First-principles data

Crystal & Case & Theory & Remark & Effective coordination number of N & Average length of bonds to N [angstrom] \\
\hline
rock salt AlN with Mg on 16.7% of the cation sites and Ti on 16.7% of the cation sites & stress-free, one quasi-random Al32Mg8Ti8N48 cell & r²SCAN+rVV10 & - & 5.9 & 2.053 \\
wurtzite-type AlN with calcium substituted on 8.33% and titanium on 8.33% of the cation sites & σ = 0, single SQS configuration, Al$_{40}$Ca$_4$Ti$_4$N$_{48}$ & r²SCAN+rVV10 & - & 3.7 & 1.905 \\
wurtzite-structure Al$_{0.67}$Sc$_{0.33}$N with 8.33% of its cation sites occupied by Ga & film orientation (0001), -3% biaxial strain, Al$_{28}$Sc$_{16}$Ga$_4$N$_{48}$ simulation cell, one quasi-random structure & r²SCAN+rVV10 & - & 3.8 & 1.929 \\
(Mg, Zr) co-doped layered hexagonal GaN with 12.5% Mg and 12.5% Zr on the cation sites, layers held flat & σ = 0, single SQS configuration, Ga$_{36}$Mg$_6$Zr$_6$N$_{48}$ & r²SCAN+rVV10 & - & 3.8 & 1.996 \\
wurtzite-type GaN with zinc substituted on 8.33% and silicon on 8.33% of the cation sites & σ = 0, single SQS configuration, Ga$_{40}$Zn$_4$Si$_4$N$_{48}$ & r²SCAN+rVV10 & - & 3.8 & 1.922 \\
monoclinic (P21/c) HfO2 with Nb on 6.25% of the cation sites and N on 3.12% of the anion sites & stress-free, one quasi-random Hf30Nb2O62N2 cell & r²SCAN+rVV10 & - & 3.5 & 2.103 \\
wurtzite Al$_{0.75}$Sc$_{0.25}$N doped with Zn on 12.5% of cation sites and charge-compensated by vacancies on 4.17% of the N sites & σ = 0, single SQS configuration, Al$_{30}$Sc$_{12}$Zn$_6$N$_{46}$ & r²SCAN+rVV10 & - & 3.8 & 1.933 \\
zinc blende GaN co-doped with 25% Mg and 25% Zr on the cation sites & σ = 0, single SQS configuration, Ga$_{24}$Mg$_{12}$Zr$_{12}$N$_{48}$ & r²SCAN+rVV10 & - & 3.9 & 2.014 \\
wurtzite-structure Al$_{0.67}$Sc$_{0.33}$N with 16.7% of its cation sites occupied by La & film orientation (0001), +2% biaxial strain, Al$_{24}$Sc$_{16}$La$_8$N$_{48}$ simulation cell, one quasi-random structure & r²SCAN+rVV10 & - & 3.4 & 2.005 \\
wurtzite-type AlN with gallium substituted on 16.7% and lanthanum on 16.7% of the cation sites & σ = 0, single SQS configuration, Al$_{32}$Ga$_8$La$_8$N$_{48}$ & r²SCAN+rVV10 & - & 3.5 & 1.932 \\
wurtzite AlN with Ca on 8.33% of the cation sites and Hf on 8.33% of the cation sites & (0001) film at +1% biaxial strain, one quasi-random Al40Ca4Hf4N48 cell & r²SCAN+rVV10 & - & 3.7 & 1.926 \\
wurtzite-type AlN with magnesium substituted on 37.5% and molybdenum on 12.5% of the cation sites & σ = 0, single SQS configuration, Al$_{24}$Mg$_{18}$Mo$_6$N$_{48}$ & r²SCAN+rVV10 & an electronic state is unsure & 3.6 & 1.929 \\
hafnium-doped zinc blende Al$_{0.75}$Sc$_{0.25}$N, 6.25% of cation sites, with vacancy compensation on 2.08% of cation sites & σ = 0, single SQS configuration, Al$_{32}$Sc$_{12}$Hf$_3$N$_{48}$ & r²SCAN+rVV10 & - & 3.8 & 1.946 \\
wurtzite-type AlN with calcium substituted on 16.7% and silicon on 16.7% of the cation sites & film orientation (0001), -1% biaxial strain, Al$_{32}$Ca$_8$Si$_8$N$_{48}$ simulation cell, one quasi-random structure & r²SCAN+rVV10 & - & 3.3 & 1.862 \\
wurtzite-structure Al$_{0.75}$Sc$_{0.25}$N with 8.33% of its cation sites occupied by La & film orientation (0001), -3% biaxial strain, Al$_{32}$Sc$_{12}$La$_4$N$_{48}$ simulation cell, one quasi-random structure & r²SCAN+rVV10 & - & 3.6 & 1.928 \\
wurtzite-type GaN with magnesium substituted on 8.33% and zirconium on 8.33% of the cation sites & film orientation (0001), 0% biaxial strain, Ga$_{40}$Mg$_4$Zr$_4$N$_{48}$ simulation cell, one quasi-random structure & r²SCAN+rVV10 & - & 3.9 & 1.966 \\